Calculated properties

Q: What does ωB97X-D3(BJ) give for gaseous CFCl3⁺ (doublet, in loosely held pieces, cation of: trichlorofluoromethane)?
A: The C-F distance is 1.265 Å and the shortest C-Cl distance is 1.627 Å.

Q: What does r2SCAN+rVV10 give for Lu-substituted wurtzite Al₀.₈₃Sc₀.₁₇N (4.17% cation-site substitution) (unstressed, one Al₃₈Sc₈Lu₂N₄₈ SQS, uniform polarity inversion across the flat-layer hexagonal state) (remark: this method missed its lab check; real films switch at far lower fields)?
A: The intrinsic coercive field from the path's steepest slope (forward) is 20.8 MV/cm and the intrinsic coercive field from the path's steepest slope (backward) is 20.7 MV/cm.